Compound & Space group & Method & Result \\
\hline
trigonal CeGdPd$_2$P$_2$ & P$\bar{3}$m1, No. 164 & r²SCAN & magnetisation 0.79 T; spin polarisation at Fermi level 70 % \\
rhombohedral Sc$_4$Ir$_2$Cu & R$\bar{3}$m, No. 166 & r²SCAN & mean interband ε2 from 800 to 2500 nm 22 \\